## Tl2Ge2Se5 (C2/c)
G₀W₀@HSE06 results
smallest direct quasiparticle gap from G0W0 on top of HSE06: 2.74 eV
excess of the smallest direct quasiparticle bandgap over the fundamental one in one-shot GW from HSE06: 0.09 eV

## Th2Cs2Se5 (Cmce)
G₀W₀@HSE06 results
smallest direct quasiparticle gap from G0W0 on top of HSE06: 2.02 eV
excess of the smallest direct quasiparticle bandgap over the fundamental one in one-shot GW from HSE06: 0.03 eV

## In4SnO7 (Pmn21)
G₀W₀@HSE06 results
smallest direct quasiparticle gap from G0W0 on top of HSE06: 3.77 eV
excess of the smallest direct quasiparticle bandgap over the fundamental one in one-shot GW from HSE06: 0.80 eV

## Pr2PbSi2S8 (Cc)
G₀W₀@HSE06 results
remark: 4f levels left out
smallest direct quasiparticle gap from G0W0 on top of HSE06: 3.98 eV
excess of the smallest direct quasiparticle bandgap over the fundamental one in one-shot GW from HSE06: 0.11 eV

## zinc-blende InP
G₀W₀@HSE06 results
smallest direct quasiparticle gap from G0W0 on top of HSE06: 1.59 eV
excess of the smallest direct quasiparticle bandgap over the fundamental one in one-shot GW from HSE06: 0.00 eV
experiment: band gap = 1.35 eV (cubic (-43m))

## MgCl6 (P-1)
G₀W₀@HSE06 results
smallest direct quasiparticle gap from G0W0 on top of HSE06: 6.16 eV
excess of the smallest direct quasiparticle bandgap over the fundamental one in one-shot GW from HSE06: 0.17 eV

## Sr3Al3N5 (P-1)
G₀W₀@HSE06 results
smallest direct quasiparticle gap from G0W0 on top of HSE06: 4.24 eV
excess of the smallest direct quasiparticle bandgap over the fundamental one in one-shot GW from HSE06: 0.19 eV

## SnGa4Sb2Se (I-42m)
G₀W₀@HSE06 results
smallest direct quasiparticle gap from G0W0 on top of HSE06: 0.79 eV
excess of the smallest direct quasiparticle bandgap over the fundamental one in one-shot GW from HSE06: 0.00 eV

## zinc-blende GaN
G₀W₀@HSE06 results
smallest direct quasiparticle gap from G0W0 on top of HSE06: 3.65 eV
excess of the smallest direct quasiparticle bandgap over the fundamental one in one-shot GW from HSE06: 0.00 eV
experiment: band gap = 3.3 eV (zincblende, low temperature)

## MgCN2 (R-3m)
G₀W₀@HSE06 results
smallest direct quasiparticle gap from G0W0 on top of HSE06: 7.38 eV
excess of the smallest direct quasiparticle bandgap over the fundamental one in one-shot GW from HSE06: 0.42 eV

## GaSc3O6 (R-3)
G₀W₀@HSE06 results
smallest direct quasiparticle gap from G0W0 on top of HSE06: 7.66 eV
excess of the smallest direct quasiparticle bandgap over the fundamental one in one-shot GW from HSE06: 0.08 eV

## sanmartinite (WZnO4)
G₀W₀@HSE06 results
smallest direct quasiparticle gap from G0W0 on top of HSE06: 4.95 eV
excess of the smallest direct quasiparticle bandgap over the fundamental one in one-shot GW from HSE06: 0.09 eV

## ordered GeSe0.25S0.75 (P-1)
G₀W₀@HSE06 results
smallest direct quasiparticle gap from G0W0 on top of HSE06: 2.00 eV
excess of the smallest direct quasiparticle bandgap over the fundamental one in one-shot GW from HSE06: 0.06 eV

## CuAu-type In0.5Ga0.5P
G₀W₀@HSE06 results
smallest direct quasiparticle gap from G0W0 on top of HSE06: 1.99 eV
excess of the smallest direct quasiparticle bandgap over the fundamental one in one-shot GW from HSE06: 0.00 eV
experiment: In0.5Ga0.5P (alloy, F-43m): band gap = 1.98 eV

## Ta3ZrLaO11 (C2)
G₀W₀@HSE06 results
smallest direct quasiparticle gap from G0W0 on top of HSE06: 5.85 eV
excess of the smallest direct quasiparticle bandgap over the fundamental one in one-shot GW from HSE06: 0.11 eV

## InSbS3 (P21/m)
G₀W₀@HSE06 results
smallest direct quasiparticle gap from G0W0 on top of HSE06: 2.02 eV
excess of the smallest direct quasiparticle bandgap over the fundamental one in one-shot GW from HSE06: 0.48 eV

## Bi12SnO20 (I23)
G₀W₀@HSE06 results
smallest direct quasiparticle gap from G0W0 on top of HSE06: 4.47 eV
excess of the smallest direct quasiparticle bandgap over the fundamental one in one-shot GW from HSE06: 0.42 eV

## MgBe2Se3 (Cc)
G₀W₀@HSE06 results
smallest direct quasiparticle gap from G0W0 on top of HSE06: 4.84 eV
excess of the smallest direct quasiparticle bandgap over the fundamental one in one-shot GW from HSE06: 0.27 eV

## KTaOCl4 (C2)
G₀W₀@HSE06 results
smallest direct quasiparticle gap from G0W0 on top of HSE06: 5.93 eV
excess of the smallest direct quasiparticle bandgap over the fundamental one in one-shot GW from HSE06: 0.04 eV

## Ba3PbCl8 (Pm)
G₀W₀@HSE06 results
smallest direct quasiparticle gap from G0W0 on top of HSE06: 6.64 eV
excess of the smallest direct quasiparticle bandgap over the fundamental one in one-shot GW from HSE06: 0.18 eV

## chalcopyrite CaGeN2
G₀W₀@HSE06 results
smallest direct quasiparticle gap from G0W0 on top of HSE06: 4.59 eV
excess of the smallest direct quasiparticle bandgap over the fundamental one in one-shot GW from HSE06: 0.00 eV

## Ta2Ca2O7 (Cmcm)
G₀W₀@HSE06 results
smallest direct quasiparticle gap from G0W0 on top of HSE06: 5.41 eV
excess of the smallest direct quasiparticle bandgap over the fundamental one in one-shot GW from HSE06: 0.05 eV

## chalcopyrite BeGeAs2
G₀W₀@HSE06 results
smallest direct quasiparticle gap from G0W0 on top of HSE06: 2.03 eV
excess of the smallest direct quasiparticle bandgap over the fundamental one in one-shot GW from HSE06: 0.37 eV

## AlSiCN (P3m1)
G₀W₀@HSE06 results
smallest direct quasiparticle gap from G0W0 on top of HSE06: 6.08 eV
excess of the smallest direct quasiparticle bandgap over the fundamental one in one-shot GW from HSE06: 0.90 eV